Computed values

- Ti5Cr2N7 in C2/m, C2/m order with 48% unlike pairs: PBEsol ρ_calc 5.805 g cm⁻³, average nearest-neighbor distance 2.046 Å, lattice parameter along the a axis 9.703 Å, unit-cell parameter b 2.961 Å, lattice constant c 8.837 Å, conventional unit-cell parameter β 95.86 deg
- ZrSeTe, 2D sheet, ΔL/L_0 = +2% along the in-plane direction orthogonal to a shortest lattice vector, other dimensions clamped: WC density of electronic states g(E) within roughly 0.2 eV on either side of the Fermi level 0.239 states/eV per atom